r2SCAN+SOC gives the neutral point defect V(Cu) (next to 10 Cu and 2 Sn) in Cu₇Sn in Fm-3m (32-atom host supercell) a density of states within about 0.4 eV of the Fermi level of 0.293 states/eV per atom. r2SCAN+rVV10 gives the neutral point defect Mo(Pt) (site 3 of 5) in FeMoPt₁₄ in P4/mmm (32-atom host supercell) a density of states within about 0.4 eV of the Fermi level of 0.898 states/eV per atom, a spin polarisation near the Fermi level of -0.75 % and a largest spin moment on one atom of 3.606 μB. DFT-r2SCAN gives NiRh₂Ti in P4/mmm a density of states within about 0.4 eV of the Fermi level of 0.874 states/eV per atom. DFT-PBEsol gives the neutral point defect Rh(Si) in NiRh₂Si₂Y in Imma (36-atom host supercell) a density of states within about 0.4 eV of the Fermi level of 0.385 states/eV per atom. DFT-r2SCAN predicts that the point defect Fe(Cu) in AuCu₄Gd in F-43m (1/16 substitution) has a density of states within about 0.4 eV of the Fermi level of 0.458 states/eV per atom, a spin polarisation near the Fermi level of -9.60 %, a net spin moment of the cell of 32 μB and a largest spin moment on one atom of 6.837 μB. DFT-PBEsol gives a neutral Sn-on-Ta antisite (6-fold site) in Ta4B3Sn in P63/mmc (48-atom cell) a density of states within about 0.4 eV of the Fermi level of 0.281 states/eV per atom. r2SCAN+SOC predicts that C₂GaSbSc₄ in P-6m2 has a density of states within about 0.4 eV of the Fermi level of 0.321 states/eV per atom. rMS-RPBEl gives Cr₄Se₈Ti in P-3m1 a density of states within about 0.4 eV of the Fermi level of 0.319 states/eV per atom, a spin polarisation near the Fermi level of 53.22 % and a largest spin moment on one atom of 3.054 μB. DFT-PBEsol predicts that C₄N₄TaZr₇ in Pm has a density of states within about 0.4 eV of the Fermi level of 0.321 states/eV per atom, a shear modulus (Hill average) of 153.4 GPa, a Young's modulus (Hill average) of 383.6 GPa and a Poisson's ratio (Hill average) of 0.250. DFT-HSE06 gives the point defect In(Zn) in Ca₂Mg₃Zn in R-3m (1/4 substitution) a density of states within about 0.4 eV of the Fermi level of 0.523 states/eV per atom. HISS predicts that the point defect Co(Mn) in CrB-type manganese monoboride (1/12 substitution) has a density of states within about 0.4 eV of the Fermi level of 0.254 states/eV per atom, a spin polarisation near the Fermi level of -7.82 %, a net spin moment of the cell of 37.66 μB and a largest spin moment on one atom of 3.638 μB. DFT-r2SCAN predicts that La substituting for Ba (next to 4 Ag and 3 Cu) in Ba2AgCu in Pmc21 (1 in 16) has a density of states within about 0.4 eV of the Fermi level of 0.715 states/eV per atom. WC predicts that Ag₃Co₅ in P3m1 has a density of states within about 0.4 eV of the Fermi level of 0.942 states/eV per atom, a spin polarisation near the Fermi level of -65.92 % and a largest spin moment on one atom of 1.760 μB. HSE06+D3(BJ) gives Nb₂S₆W in C2/m a density of states within about 0.4 eV of the Fermi level of 0.225 states/eV per atom. DFT-r2SCAN predicts that HfNi₆Zr₃ in Cm has a density of states within about 0.4 eV of the Fermi level of 0.930 states/eV per atom and an energy of mixing from Zr2Ni3 and Hf2Ni3 in the Cmce structure of 0.424 meV/atom. TM gives SeSiY₂ in P4/mmm a density of states within about 0.4 eV of the Fermi level of 0.259 states/eV per atom. DFT-PBEsol predicts that the neutral point defect La(Ru) in Ca₂LaRuSr in P4/mmm (30-atom host supercell) has a density of states within about 0.4 eV of the Fermi level of 0.884 states/eV per atom. DFT-HSE06 predicts that AsN₂SZr₄ in P-6m2 has a density of states within about 0.4 eV of the Fermi level of 0.310 states/eV per atom. DFT-r2SCAN gives the neutral point defect Hf(Zr) (site 2 of 3) in HfZr₃ in Pmm2 (32-atom host supercell) a density of states within about 0.4 eV of the Fermi level of 0.964 states/eV per atom. TM gives the point defect Ti(Nb) in Nb₂PdS₆ in C2/m (1/6 substitution) a density of states within about 0.4 eV of the Fermi level of 0.204 states/eV per atom. HSEsol gives the point defect Ru(Co) in CoRhW₂ in I4/mmm (1/8 substitution) a density of states within about 0.4 eV of the Fermi level of 0.395 states/eV per atom. DFT (LDA) gives BiPTe in Pnma a density of states within about 0.4 eV of the Fermi level of 0.251 states/eV per atom. MS-B86bl predicts that the neutral point defect Rh(Ir) (site 1 of 2) in B₄Ir₄RhY₂ in Fmmm (33-atom host supercell) has a density of states within about 0.4 eV of the Fermi level of 0.265 states/eV per atom. WC gives the point defect Hf(Ta) in Ni₅Ta in Cmmm (1/6 substitution) a density of states within about 0.4 eV of the Fermi level of 0.938 states/eV per atom. vdW-DF-cx gives the neutral point defect V(Ag) in AgCuO₂ in P6₃/mmc (32-atom host supercell) a density of states within about 0.4 eV of the Fermi level of 0.894 states/eV per atom, a net spin moment of the cell of 0.032 μB and a largest spin moment on one atom of 0.004 μB. r2SCAN+SOC gives the point defect W(Nb) (5-fold site) in γ-N₃Nb₄ (1/20 substitution) a density of states within about 0.4 eV of the Fermi level of 0.368 states/eV per atom. DFT-r2SCAN predicts that Hg substituting for Ga in RhCoZnGa in F-43m (1 in 8) has a density of states within about 0.4 eV of the Fermi level of 0.554 states/eV per atom. DFT-r2SCAN predicts that CrNNb in P4/nmm has a density of states within about 0.4 eV of the Fermi level of 0.363 states/eV per atom. HSE12s predicts that Co₇Fe₄Pt₃ in P4mm has a density of states within about 0.4 eV of the Fermi level of 0.262 states/eV per atom, a spin polarisation near the Fermi level of -19.98 % and a largest spin moment on one atom of 3.559 μB. DFT (LDA) gives the neutral point defect Hf(Ga) (12-fold site) in Co₂Ga₄Hf₃ in P3 (27-atom host supercell) a density of states within about 0.4 eV of the Fermi level of 0.510 states/eV per atom. SG4 predicts that the neutral point defect V(Au) (next to 6 Au and 6 Pt) in Au₅Pt₄ in I4/mmm (27-atom host supercell) has a density of states within about 0.4 eV of the Fermi level of 0.908 states/eV per atom. vdW-DF2 predicts that CoRu₈ in C2/m has a density of states within about 0.4 eV of the Fermi level of 1.170 states/eV per atom.